{"formula": "bare Mo(110) surface versus an amorphous Si3N4 surface with 4.3 NH2 per nm² and 4.3 NH per nm²", "case": "initial uptake of tricarbonyl(cycloheptatriene)molybdenum after the inhibitor 3-hexyne (100 Pa; a layer with a one-molecule gap in each cell wherever it stays), precursor supplied at 10 Pa", "xc": "transition-state theory on r2SCAN+rVV10 (no better than guessing on published processes)", "remark": "this method missed its lab check on sticking probabilities; first steps on ideal surfaces, not a film's selectivity; one patch of a glass that a learned potential made; the slab has a lower form; this approach missed its lab check on selectivity; uptake on Mo(110) is rough", "log10 of the relative uptake rate on Mo(110) versus Si3N4 at 150 °C": 13.5, "log10 of the relative uptake rate on Mo(110) versus Si3N4 at 250 °C": 12.0, "log10 of the relative uptake rate on Mo(110) versus Si3N4 at 350 °C": 11.0}